DFT results

According to r2SCAN on HSE06 geometries, C on O's site next to F on O's site in HfO2 [Pca21] (charge 0, spin 1/2, on the O site with 3 Hf at a mean 2.10 Å and the O site with 4 Hf at a mean 2.18 Å, about C1 symmetry, nucleus: Hf with 6 O at 2.04 to 2.29 Å and 1 C at 2.23 Å, 2.23 Å from the atom with the most spin) (remark: this charge is never the stable one; the electron may be partly the host's own; the isotropic part lacks core polarization) has a ¹⁷⁷Hf Fermi contact hyperfine interaction of 45.1 MHz and a ¹⁷⁷Hf dipolar HFC A$_{dip}$ (A∥ = A$_{iso}$ + 2A_dip) of 6.37 MHz.